compound	system	method	root-mean-square displacement of Lu along one axis at 0 K by r2SCAN+U [Å]	root-mean-square displacement of Lu along one axis at 298 K by r2SCAN+U [Å]
pyrochlore Lu2V2O7	element: Lu	harmonic phonons (r2SCAN+U, with PBEsol+U's Born charges)	0.0365	0.099